Calculations on RbOH (space group Cmcm) with r2SCAN yield a theoretical band-gap energy of 3.98 eV. With r²SCAN, of the electrons alone, at long wavelengths, we obtain for C5H7S2Cl (space group P21/m) an optical refractive index of 1.851 and a birefringence of 0.451.